Computed values

[Stillinger-Weber (force field)] 4H-ZnS(11-20), 9.6 Å film: γ_surf = 1.19 J m⁻²